First-principles data

| formula | case | functional | remark | result |
|---|---|---|---|---|
| (0001)-cut slab of B4 (wurtzite, P63mc) ZnO with 6 cationic layers and vacuum on both sides | 2×2 cell, with 2 × (Cl⁻ added on the positive face and H⁺ added on the negative face) per 36 Å² cell | r2SCAN+rVV10 | not checked against measurements; rough, as the bare film leaves this phase | energy change from the bare film (per pair of charges put on the faces, taking up HCl, negative if favorable) -3.605 eV |
| isolated slab with 8 metal-atom layers built from bulk ferroelectric Pca21 ZrO2 in the (011) orientation | polar axis c, with 5 H2O taken up on each face per 38 Å² cell | r2SCAN+rVV10 | this method missed its lab check; includes the effect of the field from its faces' net charge; rough, as the bare film leaves this phase | energy change from the bare film (per H2O taken up, negative if favorable) -1.046 eV |
| isolated slab with 8 metal-atom layers built from bulk ferroelectric Pca21 Hf0.5Zr0.5O2 in the (011) orientation | polar axis c, Hf and Zr in alternate planes, with 1 × (F⁻ added on the positive face and O replaced by F on the negative face) per 37 Å² cell | HSE06 on r2SCAN+rVV10 geometries | not checked against measurements; rough, as the bare film leaves this phase | energy change from the bare film (per pair of charges put on the faces, taking up HF and giving off H2O, negative if favorable) -1.802 eV |
| isolated slab with 8 metal-atom layers built from bulk ferroelectric Pca21 HfO2 in the (011) orientation | polar axis c, with 1 H2O taken up on each face per 37 Å² cell | PBEsol on r2SCAN+rVV10 geometries | the same calculation in r2SCAN+rVV10 missed its lab check; includes the effect of the field from its faces' net charge; rough, as the bare film leaves this phase | energy change from the bare film (per H2O taken up, negative if favorable) -0.969 eV |
| (0001)-cut slab of B4 (wurtzite, P63mc) GaN with 4 cationic layers and vacuum on both sides | 2×2 cell, with 1 × (N³⁻ added on the positive face and N³⁻ taken off on the negative face) per 35 Å² cell | r2SCAN+rVV10 | not checked against measurements; unsure, as the film's gap is nearly or fully closed in r2SCAN+rVV10; rough, as the bare film leaves this phase | energy change from the bare film (per pair of charges put on the faces, negative if favorable) 1.489 eV |